First-principles data

Compound	Case	Functional	Remark	Shortest bond length between an H atom of the adsorbate and an Hf atom of the surface [Å]	Shortest bond length between an Hf atom of the adsorbate and an O atom of the surface [Å]	Minimum H-bond length, surface O-H···N (H···acceptor distance) [Å]	Largest change in Hf–N bond distance upon adsorption [Å]	Largest change in C–H bond distance upon adsorption [Å]	Largest change in C–N bond distance upon adsorption [Å]
Hf(NEt2)4 adsorbed on hydroxylated monoclinic HfO2(-111), with 2.3 terminal OH and 2.3 bridging OH per nm²	0.57 intact molecules per nm²	r2SCAN+rVV10	at best metastable, as a reacted form is lower in r2SCAN+rVV10	2.34	2.31	1.93	0.079	0.027	0.018